Calculated properties

According to PET-OMAD-S (machine-learned potential), hexagonal K2Pd [P6/mmm, hexagonal] has an arithmetic mean of the Voigt and Reuss shear moduli of 4.88 GPa, an E_Hill of 13.04 GPa, an elastic stiffness constant C11 of 26.53 GPa, an elastic stiffness constant C12 of 16.74 GPa, an elastic stiffness constant C13 of 4.81 GPa and an elastic stiffness constant C33 of 19.92 GPa.

According to MACE-MPA-0 (machine-learned potential), orthorhombic NdGeSi [Cmcm, orthorhombic] has an arithmetic mean of the Voigt and Reuss shear moduli of 40.77 GPa, an E_Hill of 102.9 GPa, a Hill-averaged Poisson ratio of 0.261, a longitudinal wave velocity of the polycrystalline aggregate of 4.626 km/s, a transverse sound velocity vt of the polycrystalline aggregate of 2.629 km/s and an elastic Debye temperature θD of 306.1 K.

At the PET-OMat-S (machine-learned potential) level, rhombohedral Y3HfZn2Al6 [R3m, rhombohedral] shows an arithmetic mean of the Voigt and Reuss shear moduli of 62.47 GPa, an E_Hill of 149.6 GPa, an elastic stiffness constant C11 of 167.4 GPa, an elastic stiffness constant C12 of 39.04 GPa, an elastic stiffness constant C13 of 41.49 GPa and an elastic stiffness constant C33 of 162.8 GPa.

According to PET-OMat-S (machine-learned potential), orthorhombic La2PtPd [Pmc21, orthorhombic] has an arithmetic mean of the Voigt and Reuss shear moduli of 17.73 GPa, an E_Hill of 49.33 GPa, a Hill-averaged Poisson ratio of 0.391, a longitudinal wave velocity of the polycrystalline aggregate of 3.248 km/s, a transverse sound velocity vt of the polycrystalline aggregate of 1.372 km/s and an elastic Debye temperature θD of 156.8 K.

At the r2SCAN level, cubic LiTaO3 [Pm-3m, cubic] shows an arithmetic mean of the Voigt and Reuss shear moduli of 113.3 GPa, an E_Hill of 288.9 GPa, an elastic stiffness constant C11 of 485.2 GPa, an elastic stiffness constant C12 of 78.22 GPa and an elastic stiffness constant C44 of 74.94 GPa. Experimentally, LiTaO3 (R3c) has a Young's modulus of 200 GPa (approximate value). Experimentally, LiTaO3 (trigonal, R3c) has a shear modulus of 92.02 GPa (298 K, Hill average of single-crystal elastic constants).

At the PET-OMat-S (machine-learned potential) level, hexagonal IrSn8 [P-62m, hexagonal] shows an arithmetic mean of the Voigt and Reuss shear moduli of 7.11 GPa, an E_Hill of 20.07 GPa, an elastic stiffness constant C11 of 38.52 GPa, an elastic stiffness constant C12 of 33.50 GPa, an elastic stiffness constant C13 of 34.31 GPa and an elastic stiffness constant C33 of 71.24 GPa.

According to MACE-MPA-0 (machine-learned potential), orthorhombic CsCa2BiO5 [Immm, orthorhombic] has an arithmetic mean of the Voigt and Reuss shear moduli of 32.53 GPa, an E_Hill of 86.18 GPa, a Hill-averaged Poisson ratio of 0.325, a longitudinal wave velocity of the polycrystalline aggregate of 4.773 km/s, a transverse sound velocity vt of the polycrystalline aggregate of 2.432 km/s and an elastic Debye temperature θD of 316.5 K.

According to MACE-MPA-0 (machine-learned potential), tetragonal PtNi2In [I-4m2, tetragonal] has an arithmetic mean of the Voigt and Reuss shear moduli of 48.78 GPa, an E_Hill of 133.2 GPa, an elastic stiffness constant C11 of 195.0 GPa, an elastic stiffness constant C12 of 142.7 GPa, an elastic stiffness constant C13 of 147.0 GPa and an elastic stiffness constant C33 of 220.0 GPa.

According to PET-OMAD-S (machine-learned potential), triclinic Y2SnTe4 [P-1, triclinic] (atomic ordering with P-1 symmetry) has an arithmetic mean of the Voigt and Reuss shear moduli of 16.65 GPa, an E_Hill of 42.68 GPa, a highest zone-center phonon frequency of the computed cell of 175.1 cm⁻¹, a relative energy vs. C2/m ordering of -1.747 meV atom⁻¹, a Hill-averaged Poisson ratio of 0.282 and a longitudinal wave velocity of the polycrystalline aggregate of 3.087 km/s.

At the PET-MAD-S 1.6 (machine-learned potential) level, hexagonal TiPtSn [P63/mmc, hexagonal] shows an arithmetic mean of the Voigt and Reuss shear moduli of 47.27 GPa, an E_Hill of 128.5 GPa, an elastic stiffness constant C11 of 241.5 GPa, an elastic stiffness constant C12 of 174.3 GPa, an elastic stiffness constant C13 of 92.93 GPa and an elastic stiffness constant C33 of 200.7 GPa.

At the MACE-MPA-0 (machine-learned potential) level, rhombohedral Na5AuAs2 [R-3m, rhombohedral] shows an arithmetic mean of the Voigt and Reuss shear moduli of 9.95 GPa, an E_Hill of 26.98 GPa, an elastic stiffness constant C11 of 54.58 GPa, an elastic stiffness constant C12 of 27.16 GPa, an elastic stiffness constant C13 of 12.87 GPa and an elastic stiffness constant C33 of 66.04 GPa.

According to PET-OMat-S (machine-learned potential), triclinic CrPt4 [P-1, triclinic] has an arithmetic mean of the Voigt and Reuss shear moduli of 80.39 GPa, an E_Hill of 213.9 GPa, a Hill-averaged Poisson ratio of 0.330, a longitudinal wave velocity of the polycrystalline aggregate of 4.156 km/s, a transverse sound velocity vt of the polycrystalline aggregate of 2.092 km/s and an elastic Debye temperature θD of 282.9 K.